SevenNet-l3i5+D3(BJ) (machine-learned potential) predicts that MgB2I8 (P-3m1, #164) has an E_f of -0.44 eV atom⁻¹.

DFT-LDA gives Nb3Ta3Al2 (R32, #155) (remark: doubtful: it includes the strain energy of another functional's geometry) an E_f of -0.14 eV atom⁻¹.

PET-MAD-S 1.6 (machine-learned potential) predicts that hafnium(IV) sulfide (HfS2) (P21/c, #14) has an E_f of -1.74 eV atom⁻¹.

DFT (PBE) predicts that Ti3Co3GeSi2 (P-62m, #189) has an E_f of -0.70 eV atom⁻¹.

DFT (PBE) predicts that Sr2TiN2Cl2 (I4/mmm, #139) has an E_f of -1.70 eV atom⁻¹.

DFT (PBEsol) gives a nanosheet of LiSbSeTe an E_f of -0.47 eV atom⁻¹.

PET-OMat-S (machine-learned potential) predicts that ZnSnN2 (P-6m2) (remark: doubtful: it includes the strain energy of another functional's geometry) has an E_f of 0.72 eV atom⁻¹.

DFT (PBE) predicts that TeMoSe6 (P4/mmm, #123) has an E_f of 0.44 eV atom⁻¹.